Computed values

tetragonal ReIn₂H₅ (I4mm, #107) was studied in r2SCAN+rVV10, where its valence-band separation E_v1 − E_v2 equals 0.80 eV.